DFT (r2SCAN) run on VPd6In [P4/mmm], external pressure of 5 GPa finished: total magnetic moment per atom = 0.14 μB per atom